Computed values

O<sub>6</sub>Si<sub>2</sub>Ti (space group C2) (+3.6% [010] uniaxial strain) was studied in PBEsol (remark: doubtful), where its electron effective mass m* equals 4.13 m₀.
Within optB88-vdW, Ge2H4O2SSe (space group Pc) (at 4 GPa) is found to have an electron effective mass m* of 0.64 m₀.
beta-acetonitrile (C<sub>2</sub>H<sub>3</sub>N) was studied in r2SCAN+D4, where its electron effective mass m* equals 1.22 m₀.
C<sub>7</sub>H<sub>4</sub>NiO<sub>2</sub>S<sub>7</sub> (space group C2/c) (under 1 GPa pressure) was studied in vdW-DF-cx, where its electron effective mass m* equals 2.72 m₀.